Computed values

amorphous form of InGaZnO<sub>4</sub>, In atom (neighbours O at 2.16, 2.17, 2.19, 2.20, 2.29 and 2.33 Å; nearest metal Zn at 3.04 Å; 5.35 Å from the defect) at an O vacancy (charge +1; the missing O was bonded to 2 In and 1 Zn; nearest metals In at 1.9 Å, In at 1.9 Å, Zn at 2.9 Å, Zn at 3.4 Å and Ga at 3.6 Å)
functional: HSE06 on r2SCAN geometries
remark: not checked against measurements; a learned potential made the glass; this method's Ga and In couplings were 30 to 70% too small in two measured radicals; the isotropic part lacks core polarization; this form is never the stable one in HSE06
isotropic hyperfine constant A<sub>iso</sub> of ¹¹⁵In: 14.2 MHz
¹¹⁵In hyperfine interaction along the principal axis of weakest coupling: 13.3 MHz
A<sub>mid</sub>(¹¹⁵In) (hyperfine principal value of intermediate magnitude): 13.3 MHz
¹¹⁵In hyperfine interaction along the principal axis of strongest coupling: 16.0 MHz